According to r2SCAN, static, by perturbation theory, K3B6O10Cl in R3m has a powder-averaged static d of 0.75 pm/V and a largest static d for like polarisations of 1.06 pm/V.
At the a calculation of effective masses (r2SCAN on HSE06+D3's structure, without spin-orbit coupling) level, CuIn₃S₅ in C222 (remark: or more) shows a hole mass in the heaviest direction of 50 mₑ.
At the r2SCAN, of the electrons alone, at long wavelengths level, KNaAl₂Te₄ in I4̄ shows a birefringence of 0.082 and a refractive index of 2.314.
According to r²SCAN, ErMgGa in P-62m (remark: 4f moments left out) has a magnetic moment of 0.00 μB/atom.
At the r²SCAN level, NaHSe in P6₃mc shows a magnetic moment of 0.00 μB/atom.
According to Boltzmann equation in PET-MAD, on a structure that the potential relaxed and DFT didn't, PdP₈ in C2/m (temperature: 300) has a mean lattice thermal conductivity at 300 K by the Boltzmann equation in a learned potential of 12.80 W/(m K), a mean lattice thermal conductivity with one isotope of each element at 300 K by the Boltzmann equation in a learned potential of 12.96 W/(m K), a mean width of the phonons, as a share of their frequency, at 300 K by the Boltzmann equation in a learned potential of 0.7 %, a share of the lattice thermal conductivity that is tunnelling between modes at 300 K by the Boltzmann equation in a learned potential of 1 %, a share of the heat-carrying phonons' scattering that is by four-phonon collisions at 300 K by the Boltzmann equation in a learned potential of 7 % and a free path beyond which half of the heat is carried at 300 K by the Boltzmann equation in a learned potential of 45.0 nm.
According to PBEsol, Sc₂Se₃ in R3̄ has a density of 4.57 g/cm³. When Sc2Se3 (Sc2S3 type, orthorhombic, Fddd) is measured, the density is 4.55 g/cm³ (298 K).
According to r2SCAN+D4, averaged at 300 K, LiCH₃S in P2₁/m has a mean hole mass of 2.11 mₑ.